DFT results

## TaC-gated stack (high-k: 2.1 nm HfO$_2$, IL: 0.5 nm SiO$_2$) incorporating 3 N (O plane) and 2 Ru (contact plane)
Our DFT code (LDA) results
threshold voltage: 0.0907 V
base-10 logarithm of the gate leakage current density: -3.12 A/cm²
EWF: 4.29 eV
work of separation per unit area: 6.85 J/m2

## VV⁰ in 3C-SiC with back Sn at (−2, −1.1, −2)% strain
r²SCAN hyperfine tensor results
¹³C dipolar hyperfine coupling b at C1: 19.0 MHz

## TlBi(PO$_4$)$_2$ (space group I-4)
r2SCAN meta-GGA results
ΔE$_f$: -1.87 eV atom⁻¹

## MgV$_2$O$_6$ (space group C2/m)
PBE0 results
computed bandgap: 5.05 eV

## Ge:Ga (N_Ga = 10^19.4 cm⁻³, T$_{growth}$ = 900 °C)
VASP (PBEsol with hybrid band edges) results
remark: in holes, at the solubility limit
base-10 logarithm of the doping limit per cm³: 20.67

## Ba$_2$SiSe$_4$ (space group Pnma), potassium incorporated on the barium sublattice (KBa)
the study of a defect (r²SCAN+rVV10, against HSE06's band edges, with one trapped carrier's self-interaction removed) results
defect formation energy at mid-gap under the most favorable growth conditions: -0.56 eV

## vacancy-ordered double perovskite Cs$_2$SnBr$_6$ (space group Fm-3m)
rev-vdW-DF2 results
volume: 35.2 Å3/atom

## SbO(PO$_4$) (space group C2/c), (110) slab, atoms: as cut
r²SCAN+rVV10 results
semilocal ionization energy: 11.41 eV
E$_{vac}$ − E$_{CBM}$ (semilocal DFT): 7.63 eV